DFT results

Within BEEF-vdW, interstitial Na in NaGaSi2O6 (Pbca) is found to have a binding energy of an extra sodium atom to the host lattice of -1.79 eV, a single-Na insertion potential of -1.79 V, an excess volume of the cell with one added Na atom over the pristine cell of 24.2 Å3 and a Na intercalation onset voltage of -1.79 V.